GGA-PBEsol predicts that CdHgOTe (I2₁2₁2₁, orthorhombic) ((1+1) SL) has a volume of 23.9 Å³ per atom.

GGA-PBEsol gives AgAuCu2Co2Sn2 (Pmmm) (2 + 2 superlattice) a formation energy of 0.08 eV per atom.

rVV10 gives VTe₂ (P-3m1, trigonal) a density of states within about 0.4 eV of the Fermi level of 0.874 states/eV per atom, a spin polarisation near the Fermi level of 62.98 %, a shear modulus (Hill average) of 9.32 GPa, a Young's modulus (Hill average) of 25.72 GPa, an elastic constant C11 of 53.76 GPa and an elastic constant C12 of 43.21 GPa.

r²SCAN gives MoCr5Al2 (P-4m2) a density of states within about 0.4 eV of the Fermi level of 0.628 states/eV per atom.

HISS gives YSn (Cmcm) a density of states within about 0.4 eV of the Fermi level of 0.419 states/eV per atom.

optB88-vdW gives CaYS₂ (P4/mmm, tetragonal) a density of states within about 0.4 eV of the Fermi level of 0.280 states/eV per atom.

v2-sregTM gives LaZrCo₂Ge₂ (P-3m1, trigonal) a density of states within about 0.4 eV of the Fermi level of 0.660 states/eV per atom.

r²SCAN predicts that Rh₄Cu (I4/mmm, tetragonal) has a volume of 13.4 Å³ per atom.

GGA-PBEsol gives MgHf2 (R-3m) an elastic constant C33 of 161.6 GPa, an elastic constant C44 of 49.24 GPa, a highest zone-centre vibration of the computed cell of 240.7 cm⁻¹, a Poisson's ratio (Hill average) of 0.229, a longitudinal speed of sound in a polycrystal of 3.987 km/s and a transverse speed of sound in a polycrystal of 2.364 km/s.

GGA-PBEsol gives AgAlGaS3Br (Cm) (1 + 1 superlattice) a calculated band gap of 1.49 eV.

GGA-PBEsol gives Zn₂VSe₂S₂ (P-4, tetragonal) ((2+2) SL) a formation energy of -0.57 eV per atom.

GGA-PBEsol gives SrCaIr2 (Pmc21) a formation energy of -0.19 eV per atom.

SOGGA gives TiRhCu₂Ni₂ (Imm2, orthorhombic) ((1+1) SL) (remark: doubtful: the average over energy may be far from the value at the Fermi level itself, and can even change the other way) a density of states within about 0.4 eV of the Fermi level of 0.922 states/eV per atom.

PET-MAD-S 1.6 (machine-learned potential) gives Ag₂Pt (P-3m1, trigonal) a formation energy of -0.04 eV per atom.

DFT-LDA predicts that VFeNiPt (P4/mmm) (1 + 1 superlattice) (remark: doubtful) has a volume of 11.9 Å³ per atom.

PET-OMAD-S (machine-learned potential) gives Ta₄VW (Pmmm, orthorhombic) ((2+2) SL) a volume of 16.5 Å³ per atom.

HSE gives cubic antiperovskite Sr3SiO (Pm-3m) (remark: doubtful: the gap is so narrow that the bands may be inverted) a hole mass (harmonic mean over directions) of 0.072 m_e.

PBEsol+DMFT predicts that TaCo₂ (Fd-3m, cubic) has a largest lasting moment of a d shell in the paramagnet of 0.232 μB, a largest instantaneous moment of a d shell of 1.477 μB and a mass enhancement of the quasiparticles of 1.365.

HSE predicts that Sc2IrNi (Fm-3m) has a formation energy of -0.89 eV per atom.

BLYP gives CrAu₅ (Cmmm, orthorhombic) (remark: doubtful: it includes the strain energy of another functional's geometry) a formation energy of 0.05 eV per atom.

HSE06+D3 gives a sheet of SrH2S2 (two layers, turned 180°, H over H) a lattice constant a of 4.653 Å, a height between the outermost atoms of 12.91 Å and a spacing of the two layers' centres of 7.525 Å.

MACE-MPA-0 (machine-learned potential) gives Ti₄Cu₃Ni₃ (Cmmm, orthorhombic) ((1+1) SL) a shear modulus (Hill average) of 29.11 GPa, a Young's modulus (Hill average) of 81.40 GPa, a Poisson's ratio (Hill average) of 0.398, a longitudinal speed of sound in a polycrystal of 5.009 km/s, a transverse speed of sound in a polycrystal of 2.058 km/s and an elastic Debye temperature of 291.3 K.

SevenNet-0 (machine-learned potential) gives CoSnPb (P4/mbm, tetragonal) ((1+1) SL) a shear modulus (Hill average) of 17.83 GPa, a Young's modulus (Hill average) of 48.74 GPa, a Poisson's ratio (Hill average) of 0.367, a longitudinal speed of sound in a polycrystal of 2.865 km/s, a transverse speed of sound in a polycrystal of 1.313 km/s and an elastic Debye temperature of 160.7 K.

r²SCAN gives RhGe (Pnma) a density of states within about 0.4 eV of the Fermi level of 0.446 states/eV per atom.

GGA-PBEsol predicts that WO₂ (Pnma, orthorhombic) has a density of states within about 0.4 eV of the Fermi level of 0.286 states/eV per atom.

GGA-PBEsol predicts that BaSrGaNbO₆ (F-43m, cubic) ((1+1) SL) has a volume of 12.6 Å³ per atom.

r²SCAN predicts that MnCoPt₂ (P4/mmm, tetragonal) (remark: not the ground state) has a density of states within about 0.4 eV of the Fermi level of 0.570 states/eV per atom, a spin polarisation near the Fermi level of -17.73 % and a largest spin moment on one atom of 4.047 μB.

PET-OMat-S (machine-learned potential) gives Pd₂Ga₃ (P-3m1, trigonal) a volume of 17.0 Å³ per atom.

HSE predicts that CaMgTaN₃ (C2, monoclinic) has a density of 5.708 g/cm³, a mean distance to the nearest neighbour of 2.062 Å, a lattice constant a of 9.986 Å, a lattice constant b of 6.471 Å, a lattice constant c of 5.820 Å and a β of the conventional cell of 117.3 °.

optB88-vdW predicts that CoAgCu₄ (Amm2, orthorhombic) ((1+1) SL) has a calculated band gap of 0.00 eV.

GGA-PBEsol gives NiAuCuIn (P4₂/mmc, tetragonal) a formation energy of -0.09 eV per atom.

GGA-PBEsol predicts that Rh₄Co₂Al₃Pt₃ (Cmmm, orthorhombic) ((2+2) SL) has a density of states within about 0.4 eV of the Fermi level of 0.989 states/eV per atom, a spin polarisation near the Fermi level of -17.38 % and a largest spin moment on one atom of 2.042 μB.